| compound | case | functional | remark | molecular ΔE_ads (negative for binding) [eV] |
|---|---|---|---|---|
| TiN(111) + 1 ML O (next-layer N sites) + 1/3 ML H (on O) | MoO2Cl2 adsorbed on a full inhibitor layer of trimethoxy(propyl)silane (bound by Si(nPr)(OMe)3 + H* → SiC5H13O2* + CH4O; 1.8 per nm²), 1.62 nm² cell | rev-vdW-DF2//r2SCAN+rVV10 | not checked against measurements; the adsorbed precursor is ionized, so this holds only at about one per cell | -0.66 |
| W (110), bare | HfCl4 adsorbed on a full inhibitor layer of butylamine (bound by BuNH2 → C4H10N* + ½ H2; 6.1 per nm²), less one molecule per cell,, 1.48 nm² cell | optB88-vdW//r2SCAN+rVV10 | not checked against measurements | -0.56 |
| model SiOCH: methylated a-SiO2, 2.8 Si-CH3 nm⁻², 1.4 OH nm⁻² | tricarbonyl(2,3-dimethylbutadiene)ruthenium adsorbed, 1.45 nm² cell | rev-vdW-DF2//r2SCAN+rVV10 | not checked against measurements; one patch of a glass that a learned potential made; the slab may have a lower form | -0.59 |
| a-Si2N2O with mixed termination (1.7 NH2 + 3.4 OH + 3.4 NH per nm²) | SiH3Cl adsorbed, 1.18 nm² cell | r2SCAN+rVV10 | not checked against measurements; one patch of a glass that a learned potential made; the slab has a lower form | -0.45 |